{"compound": "monoclinic Ag2BiScSe4", "space_group": "P2/m", "system": "free holes", "method": "r2SCAN+SOC", "remark": "The undoped crystal's own electrons and holes change the coefficient by 10 μV/K or more up to 10¹⁸ per cm³ at 600 K and up to 10¹⁹ at 900 K, and the second set's often at heavier doping and lower temperature too. Those values hang on the gap, and on giving electrons and holes the same relaxation time. r2SCAN usually makes a gap too narrow. HSE06 gives these bands a gap of 0.70 eV", "thermopower S with 1e+18 carriers/cm³ at 600 K [uV/K]": 420, "thermopower S with 1e+19 carriers/cm³ at 600 K [uV/K]": 275, "thermopower S with 1e+20 carriers/cm³ at 600 K [uV/K]": 157, "thermopower S with 1e+21 carriers/cm³ at 600 K [uV/K]": 75}
{"compound": "Sb3AsS6", "space_group": "Pmc21", "system": "electrons", "method": "HSE06+SOC", "thermopower S with 1e+18 carriers/cm³ at 600 K [uV/K]": -532, "thermopower S with 1e+19 carriers/cm³ at 600 K [uV/K]": -336, "thermopower S with 1e+20 carriers/cm³ at 600 K [uV/K]": -156, "thermopower S with 1e+21 carriers/cm³ at 600 K [uV/K]": -39}
{"compound": "Li16Ta2ON8", "space_group": "R-3", "system": "holes", "method": "HSE06+SOC", "thermopower S with 1e+18 carriers/cm³ at 600 K [uV/K]": 818, "thermopower S with 1e+19 carriers/cm³ at 600 K [uV/K]": 619, "thermopower S with 1e+20 carriers/cm³ at 600 K [uV/K]": 421, "thermopower S with 1e+21 carriers/cm³ at 600 K [uV/K]": 222}
{"compound": "triclinic Cd(CH4N2S)2(SCN)2·2H2O", "space_group": "P-1", "system": "free holes", "method": "HSE06+SOC", "remark": "The holes are so heavy that they may hop rather than move in bands, which the calculation assumes", "thermopower S with 1e+18 carriers/cm³ at 600 K [uV/K]": 733, "thermopower S with 1e+19 carriers/cm³ at 600 K [uV/K]": 535, "thermopower S with 1e+20 carriers/cm³ at 600 K [uV/K]": 335, "thermopower S with 1e+21 carriers/cm³ at 600 K [uV/K]": 128}
{"compound": "tetragonal Hg3CdS4", "space_group": "I-42m", "system": "free holes", "method": "r2SCAN+SOC", "remark": "The undoped crystal's own electrons and holes change the coefficient by 10 μV/K or more up to 10¹⁸ per cm³ at 300 K, up to 10¹⁹ at 600 K and up to 10²⁰ at 900 K, and the second set's often at heavier doping and lower temperature too. Those values, of which some even have their sign reversed, hang on the gap, and on giving electrons and holes the same relaxation time. r2SCAN usually makes a gap too narrow. HSE06 gives these bands a gap of 0.82 eV", "thermopower S with 1e+18 carriers/cm³ at 600 K [uV/K]": -92, "thermopower S with 1e+19 carriers/cm³ at 600 K [uV/K]": 307, "thermopower S with 1e+20 carriers/cm³ at 600 K [uV/K]": 271, "thermopower S with 1e+21 carriers/cm³ at 600 K [uV/K]": 105}
{"compound": "tetragonal BeCdGe2As4", "space_group": "I-4", "system": "electrons as charge carriers", "method": "HSE06+SOC", "thermopower S with 1e+18 carriers/cm³ at 600 K [uV/K]": -468, "thermopower S with 1e+19 carriers/cm³ at 600 K [uV/K]": -276, "thermopower S with 1e+20 carriers/cm³ at 600 K [uV/K]": -120, "thermopower S with 1e+21 carriers/cm³ at 600 K [uV/K]": -71}
{"compound": "orthorhombic strontium tetraborate", "space_group": "Pmn21", "system": "free holes", "method": "HSE06+SOC", "thermopower S with 1e+18 carriers/cm³ at 600 K [uV/K]": 814, "thermopower S with 1e+19 carriers/cm³ at 600 K [uV/K]": 615, "thermopower S with 1e+20 carriers/cm³ at 600 K [uV/K]": 417, "thermopower S with 1e+21 carriers/cm³ at 600 K [uV/K]": 219}
{"compound": "monoclinic CaNb2F12", "space_group": "C2", "system": "free holes", "method": "HSE06+SOC", "remark": "The holes are so heavy that they may hop rather than move in bands, which the calculation assumes", "thermopower S with 1e+18 carriers/cm³ at 600 K [uV/K]": 929, "thermopower S with 1e+19 carriers/cm³ at 600 K [uV/K]": 731, "thermopower S with 1e+20 carriers/cm³ at 600 K [uV/K]": 533, "thermopower S with 1e+21 carriers/cm³ at 600 K [uV/K]": 336}
{"compound": "monoclinic LaMoN3", "space_group": "C2/c", "system": "free holes", "method": "HSE06+SOC", "thermopower S with 1e+18 carriers/cm³ at 600 K [uV/K]": 790, "thermopower S with 1e+19 carriers/cm³ at 600 K [uV/K]": 591, "thermopower S with 1e+20 carriers/cm³ at 600 K [uV/K]": 394, "thermopower S with 1e+21 carriers/cm³ at 600 K [uV/K]": 201}
{"compound": "monoclinic ZnGe(PO4)2", "space_group": "C2/m", "system": "free holes", "method": "HSE06+SOC", "thermopower S with 1e+18 carriers/cm³ at 600 K [uV/K]": 659, "thermopower S with 1e+19 carriers/cm³ at 600 K [uV/K]": 461, "thermopower S with 1e+20 carriers/cm³ at 600 K [uV/K]": 267, "thermopower S with 1e+21 carriers/cm³ at 600 K [uV/K]": 107}
{"compound": "BaMgGe", "space_group": "P4/nmm", "system": "electrons", "method": "HSE06+SOC", "thermopower S with 1e+18 carriers/cm³ at 600 K [uV/K]": 25, "thermopower S with 1e+19 carriers/cm³ at 600 K [uV/K]": 24, "thermopower S with 1e+20 carriers/cm³ at 600 K [uV/K]": 15, "thermopower S with 1e+21 carriers/cm³ at 600 K [uV/K]": -34}
{"compound": "monoclinic PdV2O6", "space_group": "C2/c", "system": "electrons as charge carriers", "method": "r2SCAN+SOC", "remark": "The undoped crystal's own electrons and holes change the coefficient by 10 μV/K or more up to 10¹⁸ per cm³ at 600 K and up to 10¹⁹ at 900 K, and the second set's often at heavier doping and lower temperature too. Those values, of which some even have their sign reversed, hang on the gap, and on giving electrons and holes the same relaxation time. r2SCAN usually makes a gap too narrow. HSE06 gives these bands a gap of 1.99 eV", "thermopower S with 1e+18 carriers/cm³ at 600 K [uV/K]": -623, "thermopower S with 1e+19 carriers/cm³ at 600 K [uV/K]": -520, "thermopower S with 1e+20 carriers/cm³ at 600 K [uV/K]": -326, "thermopower S with 1e+21 carriers/cm³ at 600 K [uV/K]": -145}
{"compound": "aluminate sodalite Cd4Al6O12Te", "system": "free holes", "method": "HSE06+SOC", "remark": "The holes are so heavy that they may hop rather than move in bands, which the calculation assumes", "thermopower S with 1e+18 carriers/cm³ at 600 K [uV/K]": 807, "thermopower S with 1e+19 carriers/cm³ at 600 K [uV/K]": 608, "thermopower S with 1e+20 carriers/cm³ at 600 K [uV/K]": 410, "thermopower S with 1e+21 carriers/cm³ at 600 K [uV/K]": 205}
{"compound": "cubic Ba2PtZrO6", "space_group": "Fm-3m", "system": "free holes", "method": "HSE06+SOC", "thermopower S with 1e+18 carriers/cm³ at 600 K [uV/K]": 776, "thermopower S with 1e+19 carriers/cm³ at 600 K [uV/K]": 578, "thermopower S with 1e+20 carriers/cm³ at 600 K [uV/K]": 380, "thermopower S with 1e+21 carriers/cm³ at 600 K [uV/K]": 188}
{"compound": "trigonal CoTaTe2", "space_group": "P3m1", "system": "electrons as charge carriers", "method": "r2SCAN+SOC", "remark": "The undoped crystal's own electrons and holes change the coefficient by 10 μV/K or more up to 10¹⁹ per cm³ at 600 K and up to 10²⁰ at 900 K, and the second set's often at heavier doping and lower temperature too. Those values, of which some even have their sign reversed, hang on the gap, and on giving electrons and holes the same relaxation time. r2SCAN usually makes a gap too narrow. HSE06 gives these bands a gap of 0.70 eV", "thermopower S with 1e+18 carriers/cm³ at 600 K [uV/K]": -48, "thermopower S with 1e+19 carriers/cm³ at 600 K [uV/K]": -353, "thermopower S with 1e+20 carriers/cm³ at 600 K [uV/K]": -353, "thermopower S with 1e+21 carriers/cm³ at 600 K [uV/K]": -184}
{"compound": "hexagonal KAs4O6(N3)", "space_group": "P6/mmm", "system": "free holes", "method": "r2SCAN+SOC", "thermopower S with 1e+18 carriers/cm³ at 600 K [uV/K]": 752, "thermopower S with 1e+19 carriers/cm³ at 600 K [uV/K]": 553, "thermopower S with 1e+20 carriers/cm³ at 600 K [uV/K]": 355, "thermopower S with 1e+21 carriers/cm³ at 600 K [uV/K]": 155}
{"compound": "monoclinic AgAs2", "space_group": "P21/c", "system": "free holes", "method": "HSE06+SOC", "thermopower S with 1e+18 carriers/cm³ at 600 K [uV/K]": 614, "thermopower S with 1e+19 carriers/cm³ at 600 K [uV/K]": 419, "thermopower S with 1e+20 carriers/cm³ at 600 K [uV/K]": 244, "thermopower S with 1e+21 carriers/cm³ at 600 K [uV/K]": 97}
{"compound": "hexagonal KTl", "space_group": "P63/mmc", "system": "free holes", "method": "r2SCAN+SOC", "remark": "The undoped crystal's own electrons and holes change the coefficient by 10 μV/K or more up to 10²⁰ per cm³ at 300 K, up to 10²⁰ at 600 K and up to 10²⁰ at 900 K, and the second set's often at heavier doping and lower temperature too. Those values, of which some even have their sign reversed, hang on the overlap, and on giving electrons and holes the same relaxation time. r2SCAN can close a real gap. HSE06 gives these bands no gap", "thermopower S with 1e+18 carriers/cm³ at 600 K [uV/K]": 11, "thermopower S with 1e+19 carriers/cm³ at 600 K [uV/K]": 22, "thermopower S with 1e+20 carriers/cm³ at 600 K [uV/K]": 98, "thermopower S with 1e+21 carriers/cm³ at 600 K [uV/K]": 79}
{"compound": "cubic sodium antimony hexafluoride", "space_group": "Fm-3m", "system": "free holes", "method": "r2SCAN+SOC", "remark": "The holes are so heavy that they may hop rather than move in bands, which the calculation assumes", "thermopower S with 1e+18 carriers/cm³ at 600 K [uV/K]": 885, "thermopower S with 1e+19 carriers/cm³ at 600 K [uV/K]": 687, "thermopower S with 1e+20 carriers/cm³ at 600 K [uV/K]": 488, "thermopower S with 1e+21 carriers/cm³ at 600 K [uV/K]": 289}
{"compound": "Ba4In6O13", "space_group": "Iba2", "system": "holes", "method": "HSE06+SOC", "thermopower S with 1e+18 carriers/cm³ at 600 K [uV/K]": 556, "thermopower S with 1e+19 carriers/cm³ at 600 K [uV/K]": 357, "thermopower S with 1e+20 carriers/cm³ at 600 K [uV/K]": 161, "thermopower S with 1e+21 carriers/cm³ at 600 K [uV/K]": 23}
{"compound": "orthorhombic YPdAs", "space_group": "Pnma", "system": "free holes", "method": "r2SCAN+SOC", "remark": "The undoped crystal's own electrons and holes change the coefficient by 10 μV/K or more up to 10¹⁹ per cm³ at 300 K, up to 10²⁰ at 600 K and up to 10²⁰ at 900 K, and the second set's often at heavier doping and lower temperature too. Those values, of which some even have their sign reversed, hang on the gap, and on giving electrons and holes the same relaxation time. r2SCAN can close a real gap. HSE06 gives these bands a gap of 0.02 eV", "thermopower S with 1e+18 carriers/cm³ at 600 K [uV/K]": -7, "thermopower S with 1e+19 carriers/cm³ at 600 K [uV/K]": 6, "thermopower S with 1e+20 carriers/cm³ at 600 K [uV/K]": 69}
{"compound": "monoclinic palladium(II) selenite", "space_group": "C2/m", "system": "electrons as charge carriers", "method": "r2SCAN+SOC", "remark": "The undoped crystal's own electrons and holes change the coefficient by 10 μV/K or more up to 10¹⁸ per cm³ at 600 K and up to 10¹⁹ at 900 K, and the second set's often at heavier doping and lower temperature too. Those values hang on the gap, and on giving electrons and holes the same relaxation time. r2SCAN usually makes a gap too narrow. HSE06 gives these bands a gap of 2.18 eV", "thermopower S with 1e+18 carriers/cm³ at 600 K [uV/K]": -567, "thermopower S with 1e+19 carriers/cm³ at 600 K [uV/K]": -447, "thermopower S with 1e+20 carriers/cm³ at 600 K [uV/K]": -252, "thermopower S with 1e+21 carriers/cm³ at 600 K [uV/K]": -77}
{"compound": "rhombohedral KZn2(BO3)Cl2", "space_group": "R32", "system": "free holes", "method": "r2SCAN+SOC", "thermopower S with 1e+18 carriers/cm³ at 600 K [uV/K]": 736, "thermopower S with 1e+19 carriers/cm³ at 600 K [uV/K]": 538, "thermopower S with 1e+20 carriers/cm³ at 600 K [uV/K]": 339, "thermopower S with 1e+21 carriers/cm³ at 600 K [uV/K]": 143}
{"compound": "orthorhombic Ga2Al4O8(O2)", "space_group": "Pnnm", "system": "electrons as charge carriers", "method": "r2SCAN+SOC", "thermopower S with 1e+18 carriers/cm³ at 600 K [uV/K]": -678, "thermopower S with 1e+19 carriers/cm³ at 600 K [uV/K]": -480, "thermopower S with 1e+20 carriers/cm³ at 600 K [uV/K]": -285, "thermopower S with 1e+21 carriers/cm³ at 600 K [uV/K]": -105}